Calculated properties

The etch step (*Ge)(*Si)GeH2 + H(g) → (*Ge)GeH3 + *Si• (H• breaking the Ge-Si back bond, from the Ge side; once the site has reacted with 1 H2) on Si0.5Ge0.5(100)-(2×1), with one H on each dimer atom (at a site with one Ge that starts bonded to H at 1.53, H at 1.54, Si at 2.39 and Ge at 2.43 Å, whose 2.39 Å bond breaks, 1.22 nm² cell) was studied in HSE06-D3(BJ)//r2SCAN+rVV10 with a CCSD(T) cluster correction (remark: not checked against measurements; one random arrangement of the alloy), where its reaction energy (from the separated reactants to the product) equals -0.90 eV.
Within r2SCAN+rVV10, the reaction Si-N + HCl → Si-Cl + H-N of one molecule with one Si-N bond in Si2N2O in non-crystalline form (one bond picked for low TS energy, r = 1.72 Å, attacked Si coordination: 1 O + 3 N, leaving N coordination: 3 Si (87°, 122° to the bond)) (remark: this method missed its lab check on reaction energies; a learned potential made the glass; the attacked bond doesn't fully break) is found to have a reaction energy (from the free gas and the empty glass, negative if favourable) of 0.11 eV.
Within optB88-vdW//rev-vdW-DF2, the reaction CHC* + O* → C2* + OH* on Rh(100) (remark: not checked against measurements) is found to have a reaction energy (each species adsorbed separately) of 0.76 eV.
Al(C2H5)I2* → Al(C2H5)I* + I* on Al/Cu-terminated θ-CuAl2(101) was studied in rev-vdW-DF2 (remark: this method puts whole depositions too far uphill), where its reaction energy (each species adsorbed separately) equals -0.06 eV.
The reaction SH* → S* + H* (decomposition of an adsorbed fragment; the group's H moves to a surface P atom that is three or more bonds from its site, and its S atom bonds to a surface Ga atom that is two bonds from its site) at two bonded surface atoms (Ga-SH and P-H) on (110)-oriented GaP surface, otherwise free of adsorbates (simulation box cross-sectional area: 1.25 nm2) was studied in rev-vdW-DF2//r2SCAN+rVV10 (remark: not checked against measurements), where its reaction energy equals 0.59 eV and its reaction energy (to the product, at the best site found) equals 0.33 eV.
The reaction H* + H* → H2(g) (recombinative desorption) at the two atoms of one dimer (Si-H and Si-H) on H-saturated 3C-SiC(001) (2×1) surface (slab model with a 1.52 nm² lateral cell) was studied in r2SCAN+rVV10 (remark: not checked against measurements; other bonds change too), where its reaction energy (to the separated products) equals 3.16 eV, its reaction energy (to the adsorbed products, before desorption) equals 3.10 eV and its desorption energy of the gaseous product equals 0.06 eV.
Within rev-vdW-DF2, the surface dissociation step Hf(NH3)Cl3* + * → Hf(NH2)Cl3* + H* on Hf/N-terminated HfN(100) (remark: this method puts whole depositions too far uphill) is found to have a reaction energy (each species adsorbed separately) of -1.69 eV.
Within rev-vdW-DF2, chlorine transfer from adsorbed SiCl3N(C(CH3)(NCH3))(CH3) to the Co/Si-terminated CoSi2(110) surface leaving adsorbed SiCl2N(C(CH3)(NCH3))(CH3) (remark: not checked against measurements; a lower, chelated state may have been missed) is found to have a reaction energy (each species adsorbed separately) of -1.54 eV.
Within r2SCAN+rVV10//rev-vdW-DF2, N2_ads → 2 N_ads on Ir(211) (NH precoverage = 9.1 nm⁻²) (slab area 1.09 × 10⁻¹⁴ cm² per cell) (remark: not checked against measurements; the layer rearranges into a higher form than its reference, and a lower one may exist) is found to have a reaction energy (each species adsorbed separately) of 1.53 eV.
the reaction (Cp)* → CHCHCHCHCH* on Si-terminated Mo5Si3(110) was studied in rev-vdW-DF2 (remark: not checked against measurements), where its reaction energy (each species adsorbed separately) equals -0.35 eV.
Within optB88-vdW//rev-vdW-DF2, the reaction Ti(CH3CH(CH3)O)4* → Ti(CH3CH(CH2)O)(CH3CH(CH3)O)3* + H* on Si/Ti-terminated C54-TiSi2(131) (axes a < b < c) (remark: this method puts whole depositions too far uphill) is found to have a reaction energy (each species adsorbed separately) of 0.27 eV.
Within rev-vdW-DF2 on r2SCAN+rVV10 geometries, the reaction Ta-N + H2S → Ta-SH + H-N of one molecule with one Ta-N bond in Ta3N5 in non-crystalline form (min. found across such bonds) (remark: the same calculation in r2SCAN+rVV10 missed its lab check on reaction energies; a learned potential made the glass; the search is unsure in glasses with a metal; the attacked bond doesn't fully break) is found to have a reaction energy (from the free gas and the empty glass, negative if favourable) of -0.44 eV.
Within optB88-vdW//rev-vdW-DF2, the reaction Zr(CH3O)(MeCp)* → Zr(MeCp)* + CH3O* on Si-terminated ZrSi2(021) (axes c < a < b) (remark: this method puts whole depositions too far uphill) is found to have a reaction energy (each species adsorbed separately) of -0.28 eV.
Within rev-vdW-DF2//r2SCAN+rVV10, the etch step (*Ge)Ge(OH)3 + H2O(g) + NH3(g) → *GeH + Ge(OH)4(g) + NH3(g) (H2O breaking the last Ge-Ge back bond, with NH3 as the proton's relay; once the site has reacted with 2 H2O) on (2×1)-reconstructed Ge(100) surface with each dimer atom capped by a single H (simulation box with 1.28 nm² in-plane area) (remark: not checked against measurements; may include the relief of strain in an etched pit) is found to have a reaction energy (from the separated reactants to the separated products) of 0.36 eV, a reaction energy (from the separated reactants to the adsorbed products, before desorption) of -0.22 eV and a desorption energy of both gaseous products of 0.58 eV.
CH2C(CH2)NC(a) → CH2CCH2(a) + CN(a), NiSi(111), Ni/Si termination was studied in rev-vdW-DF2 (remark: not checked against measurements), where its reaction energy (each species adsorbed separately) equals -0.40 eV.
Within ωB97M-V//r2SCAN+rVV10, the ligand transfer F* + AlCl(CH3)2 → CH3* + AlFCl(CH3), which hands CH3 to a top Mg atom (originally bonded to 5 F; already with 1 CH3 in place of as many F) on MgF2(110) facet (periodic surface cell, 1.58 nm² in area) (remark: not checked against measurements; the ligand ends on another atom) is found to have a reaction energy (from the separated reactants to the separated products) of 1.01 eV.